First-principles data

crystal & case & method & remark & result \\
\hline
clean (111) facet of Cu & reaction HfCp2Me2 → HfC11H13* + CH3* (HfCp2Me2 = bis(cyclopentadienyl)dimethylhafnium) at a full inhibitor layer of 3-hexyne (bound by hexyne → C6H9* + ½ H2; 2.7 per nm²), 1.48 nm² supercell, gas pressure 10 Pa & transition-state theory on r2SCAN+rVV10 & not checked against measurements; a higher saddle may lie on the way; a surface atom is drawn up, over an unknown barrier; an unconfirmed saddle; with estimated vibrations & log10 A (s⁻¹), reaction from the adsorbed state, 250 °C 12.0; common logarithm of the forward reaction rate coefficient (per second, from the adsorbed state) at 250 °C -26.1 \\
bare W(110) & reaction Hf(NMe2)4 → C8H23HfN4* + H* (by C-H scission; Hf(NMe2)4 = tetrakis(dimethylamido)hafnium) at a full inhibitor layer of acetone (bound by acetone → C3H5O* + ½ H2; 4.7 per nm²), 1.48 nm² cell, gas at 10 Pa & transition-state theory on r2SCAN+rVV10 & not checked against measurements; an unconfirmed saddle; with estimated vibrations & log10 A (s⁻¹), reaction from the adsorbed state, 250 °C 8.5; common logarithm of the forward reaction rate coefficient (per second, from the adsorbed state) at 250 °C -8.1 \\
amorphous SiO2 with 4.1 OH per nm² & reaction O-[C10H23Si]* + MoO2Cl2 → O-MoOCl2(O[C10H23Si])* at a full inhibitor layer of (dimethylamino)dimethyl(octyl)silane (bound by SiMe2(nOct)(NMe2) + H* → SiC10H23* + C2H7N; 2.8 per nm²), 1.45 nm² cell, gas at 10 Pa & transition-state theory on r2SCAN+rVV10 & not checked against measurements; an unconfirmed saddle; one patch of a glass that a learned potential made; the slab has a lower form; with estimated vibrations & log10 A (s⁻¹), reaction from the adsorbed state, 400 °C 12.4; common logarithm of the forward reaction rate coefficient (per second, from the adsorbed state) at 400 °C -3.1 \\
bare TiN(100) & reaction [C2H3O2]* + RuCpEt(CO)2 → [C2H3O2]Ru(C5H5)Et(CO)* + CO (RuCpEt(CO)2 = dicarbonyl(cyclopentadienyl)(ethyl)ruthenium) at a full inhibitor layer of acetic acid (bound by AcOH → C2H3O2* + ½ H2; 5.6 per nm²), less one molecule per cell,, 1.78 nm² cell, gas at 10 Pa & transition-state theory on r2SCAN+rVV10 & not checked against measurements; from a constrained structure, not a true saddle; with estimated vibrations & log10 A (s⁻¹), reaction from the adsorbed state, 250 °C 12.0; common logarithm of the forward reaction rate coefficient (per second, from the adsorbed state) at 250 °C -21.7 \\
bare Rh(111) & reaction MoO2Cl2 → MoOCl2* + O* at a full inhibitor layer of (dimethylamino)trimethylsilane (bound by SiMe3(NMe2) → SiC5H14N* + ½ H2; 2.0 per nm²), 0.99 nm² cell, gas at 10 Pa & transition-state theory on r2SCAN+rVV10 & not checked against measurements; r2SCAN+rVV10's magnetism here may be an artefact; the inhibitors move aside, over an unknown barrier; with estimated vibrations & log10 A (s⁻¹), reaction from the adsorbed state, 400 °C 13.2; common logarithm of the forward reaction rate coefficient (per second, from the adsorbed state) at 400 °C 2.2 \\
hydroxylated hexagonal La$_2$O$_3$(0001) slab with a surface OH concentration of 10.0 nm⁻² & reaction O-H* + MoF6 → O-MoF5* + HF (with that O pulled off the surface in the product's settled form), 1.20 nm² supercell, gas pressure 10 Pa & transition-state theory on r2SCAN+rVV10 & this method missed its lab check on sticking probabilities; a higher saddle may lie on the way; an unconfirmed saddle; an upper limit; includes a surface proton's move; the slab has a lower form; the surface has many forms, and lower ones may exist & log10 A (s⁻¹), reaction from the adsorbed state, 250 °C 11.9; common logarithm of the forward reaction rate coefficient (per second, from the adsorbed state) at 250 °C -4.7 \\
(2×1)-reconstructed Si$_{0.5}$Ge$_{0.5}$(100) with each dimer atom capped by one H & reaction Si-H* + GeCl4 → Si-GeCl3* + HCl, 1.22 nm² supercell, gas pressure 10 Pa & transition-state theory on r2SCAN+rVV10 & this method missed its lab check on sticking probabilities; one random arrangement of the alloy; other bonds change too; with estimated vibrations & log10 A (s⁻¹), reaction from the adsorbed state, 250 °C 12.4; common logarithm of the forward reaction rate coefficient (per second, from the adsorbed state) at 250 °C -2.9 \\
non-crystalline HfO$_2$ with 6.7 surface OH groups per square nanometer & reaction O-[C4H12NSi]* + MoCl5 → O-MoCl4* + [C4H12NSi]Cl at a full inhibitor layer of bis(dimethylamino)dimethylsilane (bound by SiMe2(NMe2)2 + H* → SiC4H12N* + C2H7N; 1.7 per nm²), less one molecule per cell,, 1.19 nm² supercell, gas pressure 10 Pa & transition-state theory on r2SCAN+rVV10 & not checked against measurements; its electronic state is in doubt; one patch of a glass that a learned potential made; with estimated vibrations & log10 A (s⁻¹), reaction from the adsorbed state, 400 °C 13.2; common logarithm of the forward reaction rate coefficient (per second, from the adsorbed state) at 400 °C 7.0 \\
NH$_2$/NH-terminated amorphous Si$_3$N$_4$ (4.3 NH$_2$/nm², 4.3 NH/nm²) & reaction N-[C6H12BO2]* + Ru(EtCp)2 → N-Ru(EtCp)* + [C6H12BO2]EtCp (Ru(EtCp)2 = bis(ethylcyclopentadienyl)ruthenium) at a full inhibitor layer of pinacolborane (bound by HBpin + H* → BC6H12O2* + H2; 1.7 per nm²), 1.16 nm² supercell, gas pressure 10 Pa & transition-state theory on r2SCAN+rVV10 & not checked against measurements; from a constrained structure, not a true saddle; its edge-sharing tetrahedra may be unusually reactive; one patch of a glass that a learned potential made; the slab has a lower form; with estimated vibrations & log10 A (s⁻¹), reaction from the adsorbed state, 250 °C 12.9; common logarithm of the forward reaction rate coefficient (per second, from the adsorbed state) at 250 °C -46.3 \\
amorphous TiO2 with 4.1 OH per nm², carrying the product of O-H* + Ru(chd)(CO)3 → O-Ru(CO)3(chd·H)* & reaction Ru(CO)3(chd·H)* + H2 → RuH(CO)3(chd·H)* + H* (with that H on an atom that held the fragment), 1.46 nm² supercell, gas pressure 10 Pa & transition-state theory on r2SCAN+rVV10 & not checked against measurements; one patch of a glass that a learned potential made; the saddle may be that of another motion; with estimated vibrations & log10 A (s⁻¹), reaction from the adsorbed state, 250 °C 12.2; common logarithm of the forward reaction rate coefficient (per second, from the adsorbed state) at 250 °C -0.5 \\
wurtzite CoO(0001) with 5.7 bridging OH per nm² (a model of cobalt's native oxide) & reaction O-H* + Ru(EtCp)2 → O-Ru(EtCp)* + EtCpH (Ru(EtCp)2 = bis(ethylcyclopentadienyl)ruthenium) at a full inhibitor layer of butylphosphonic acid (bound by BuPO3H2 → PC4H10O3* + H*; 2.8 per nm²), less one molecule per cell,, 1.40 nm² cell, gas at 10 Pa & transition-state theory on r2SCAN+rVV10 & not checked against measurements; an unconfirmed saddle; with estimated vibrations & log10 A (s⁻¹), reaction from the adsorbed state, 250 °C 13.3 \\
bare Ru(0001) & reaction Co(CO)3(NO) → Co(CO)3* + NO* at a full inhibitor layer of (dimethylamino)trimethylsilane (bound by SiMe3(NMe2) → SiC5H14N* + ½ H2; 1.9 per nm²), 1.57 nm² cell, gas at 10 Pa & transition-state theory on r2SCAN+rVV10 & not checked against measurements; from a constrained structure, not a true saddle; the inhibitors move aside, over an unknown barrier; the rate leaves out the wait in a deeper state, so may be far too fast; the top may be a constrained point on the way into the layer; with estimated vibrations & log10 A (s⁻¹), reaction from the adsorbed state, 250 °C 12.1; common logarithm of the forward reaction rate coefficient (per second, from the adsorbed state) at 250 °C 5.2 \\
NiAl (110), bare & reaction Hf(NEtMe)4 → Hf(NEtMe)3* + NEtMe* (Hf(NEtMe)4 = tetrakis(ethylmethylamido)hafnium), 0.92 nm² supercell, gas pressure 10 Pa & transition-state theory on r2SCAN+rVV10 & this method missed its lab check on sticking probabilities; crowded by its periodic images & log10 A (s⁻¹), reaction from the adsorbed state, 250 °C 12.9; common logarithm of the forward reaction rate coefficient (per second, from the adsorbed state) at 250 °C 7.8 \\
amorphous MoO$_3$ with an OH density of 4.1 nm⁻², as a model of native Mo oxide & reaction Ru(EtCp)2 → C14H17Ru* + H* (by C-H scission; Ru(EtCp)2 = bis(ethylcyclopentadienyl)ruthenium) at a full inhibitor layer of aniline (bound by aniline + OH* → C6H6N* + H2O; 2.7 per nm²), less one molecule per cell,, 1.46 nm² supercell, gas pressure 10 Pa & transition-state theory on r2SCAN+rVV10 & not checked against measurements; from a constrained structure, not a true saddle; one patch of a glass that a learned potential made; with estimated vibrations & log10 A (s⁻¹), reaction from the adsorbed state, 250 °C 13.6; common logarithm of the forward reaction rate coefficient (per second, from the adsorbed state) at 250 °C 2.0 \\
clean (110) facet of Mo & reaction MoF6 → MoF4* + F* + F* at a full inhibitor layer of butylphosphonic acid (bound by BuPO3H2 → PC4H10O3* + ½ H2; 5.9 per nm²), less one molecule per cell,, 1.54 nm² supercell, gas pressure 10 Pa & transition-state theory on r2SCAN+rVV10 & not checked against measurements; each molecule is taken to wait as the bound ion; from a constrained structure, not a true saddle; its electronic state is in doubt; other bonds change too; the adsorbed precursor is ionized, so this holds only at about one per cell; the reference layer relaxed to a lower form; the top may be a constrained point on the way into the layer; with estimated vibrations & log10 A (s⁻¹), reaction from the adsorbed state, 400 °C 12.7; common logarithm of the forward reaction rate coefficient (per second, from the adsorbed state) at 400 °C -7.0 \\
amorphous WO$_3$, OH coverage 4.1 nm⁻² (native WOx model) & reaction O-H* + Ru(PhEt)(Et-chd) → O-Ru(Et-chd)(PhEt·H)* (Ru(PhEt)(Et-chd) = (1-ethyl-1,4-cyclohexadiene)(ethylbenzene)ruthenium), 1.46 nm² supercell, gas pressure 10 Pa & transition-state theory on r2SCAN+rVV10 & this method missed its lab check on sticking probabilities; a lower path may exist; an electron probably moves on adsorption; crowded by its periodic images; one patch of a glass that a learned potential made; the adsorbed molecule is an ion; with estimated vibrations & log10 A (s⁻¹), reaction from the adsorbed state, 250 °C 12.4; common logarithm of the forward reaction rate coefficient (per second, from the adsorbed state) at 250 °C 5.4 \\
OH-terminated disordered RuO$_2$ layer on Ru(0001) at 3.8 OH/nm², modelling native ruthenium oxide & reaction AlMe2(OiPr) → C5H12AlO* + H* (by C-H scission; AlMe2(OiPr) = isopropoxodimethylaluminium), 1.57 nm² supercell, gas pressure 10 Pa & transition-state theory on r2SCAN+rVV10 & this method missed its lab check on sticking probabilities; a lower, reacted state exists; one patch of a glass that a learned potential made; other bonds change too; the adsorbed molecule has a nearly broken bond; the reference surface relaxed to a lower form; with estimated vibrations & log10 A (s⁻¹), reaction from the adsorbed state, 250 °C 13.0; common logarithm of the forward reaction rate coefficient (per second, from the adsorbed state) at 250 °C -5.5 \\
TiC (100), bare & reaction Hf(NMe2)4 → C8H23HfN4* + H* (by C-H scission; Hf(NMe2)4 = tetrakis(dimethylamido)hafnium), 1.21 nm² supercell, gas pressure 10 Pa & transition-state theory on r2SCAN+rVV10 & this method missed its lab check on sticking probabilities & log10 A (s⁻¹), reaction from the adsorbed state, 250 °C 14.4; common logarithm of the forward reaction rate coefficient (per second, from the adsorbed state) at 250 °C 4.7 \\
non-crystalline Al$_2$O$_3$ with 7.2 surface OH groups per square nanometer & reaction GaCl3 → GaCl2* + Cl* at a full inhibitor layer of aniline (bound by aniline + OH* → C6H6N* + H2O; 4.5 per nm²), 1.11 nm² supercell, gas pressure 10 Pa & transition-state theory on r2SCAN+rVV10 & not checked against measurements; one patch of a glass that a learned potential made; the slab has a lower form; with estimated vibrations & log10 A (s⁻¹), reaction from the adsorbed state, 250 °C 13.9; common logarithm of the forward reaction rate coefficient (per second, from the adsorbed state) at 250 °C 2.6 \\
Si(100)-2×1 fully covered by H–Si–Si–OH dimers with the same orientation along the row & reaction Si-H* + Ru(dmbd)(CO)3 → Si-Ru(CO)3(dmbd·H)* (Ru(dmbd)(CO)3 = tricarbonyl(2,3-dimethylbutadiene)ruthenium), 1.18 nm² supercell, gas pressure 10 Pa & transition-state theory on r2SCAN+rVV10 & this method missed its lab check on sticking probabilities; the saddle may be that of another motion; with estimated vibrations & log10 A (s⁻¹), reaction from the adsorbed state, 250 °C 12.2; common logarithm of the forward reaction rate coefficient (per second, from the adsorbed state) at 250 °C -1.4 \\
bare cubic TaN(100), distorted & reaction Ru(dmbd)(CO)3 → C9H9O3Ru* + H* (by C-H scission, with the H going to the surface's N; Ru(dmbd)(CO)3 = tricarbonyl(2,3-dimethylbutadiene)ruthenium), 1.54 nm² cell, gas at 10 Pa & transition-state theory on r2SCAN+rVV10 & this method missed its lab check on sticking probabilities; a structure isn't fully relaxed; includes a rearrangement of the surface; its electronic state is in doubt; the adsorbed molecule has a nearly broken bond; the ideal slab's distortion is peculiar to this cell; with estimated vibrations & log10 A (s⁻¹), reaction from the adsorbed state, 250 °C 13.6; common logarithm of the forward reaction rate coefficient (per second, from the adsorbed state) at 250 °C -4.0 \\